Calculated properties

Formula	System	Functional	Remark	Result
amorphous InGaZnO₄ with 6.9 OH groups/nm²	C atom (in a molecule with no bond to the surface; bonded to O and Co; one of 2 alike) of intact adsorbed CoCp(CO)2, adsorption density 0.86 nm⁻²	HSE06 ΔSCF on r²SCAN+rVV10 geometries	not checked against measurements; one small patch, and a learned potential made the glass; the surface is metastable, as it has a lower form; less sure, as electrons probably drifted into a level that the hole pulls down	core-level C 1s binding-energy shift (relative to C bonded to O and Co in gaseous CoCp(CO)2) -0.32 eV
bare Pt(111)	Cl atom (in Cl3MoO; bonded to Mo) of the adsorbed product of the step MoOCl4 → MoOCl3* + Cl*, coverage 0.94 per nm²	r²SCAN ΔSCF on r²SCAN+rVV10 geometries	not checked against measurements; the program warned about the relaxation's electronic state; the product may have lower forms; a charge-transfer final state, so the main line may lie higher	ΔBE(Cl 2p3/2) vs. Cl bonded to Mo in MoOCl₄(g) (adsorbate-free surface work function Φ added) -2.34 eV; electronic relaxation part of the work-function-corrected chlorine 2p3/2 XPS shift vs. Cl attached to Mo in MoOCl₄ vapour (Φ of the adsorbate-free surface added) -1.81 eV
gaseous Co(SiH3)(CO)2	name: dicarbonyl(silyl)cobalt	binary-encounter-Bethe (BEB) theory on G0W0 levels//ωB97X-D3(BJ)	not checked against measurements; a ground state's spin is unsure	electron collisional ionisation rate coefficient in a Maxwellian plasma with kT_e = 2 eV 6e-16 m³/s; electron collisional ionisation rate coefficient in a Maxwellian plasma with kT_e = 3 eV 3.9e-15 m³/s; electron collisional ionisation rate coefficient in a Maxwellian plasma with kT_e = 5 eV 2.1e-14 m³/s; electron collisional ionisation rate coefficient in a Maxwellian plasma with kT_e = 10 eV 1e-13 m³/s
4H-silicon carbide	(P_Si + Oᵢ) complex, 4H polytype, charge -1, Cs symmetry, local vibrational mode: the 3rd highest of 5, in a phonon gap	DFT-r2SCAN	-	greater of the fractional contributions to the mode kinetic energy from the 2 C neighbours 1.88 Å away from the P of the defect 0.46; fraction of the mode's kinetic energy on a C atom 1.88 Å from the defect's P atom (smaller fraction of 2 such atoms) 0.10; fraction of the mode's kinetic energy localized on the defect's P atom 0.09; fraction of the mode's kinetic energy on a nearby C atom (larger contribution of 2 such atoms) 0.06; modal KE fraction (nearby C, lower value of 2) 0.06; mode KE fraction on one Si (1.80 Å from defect O) 0.05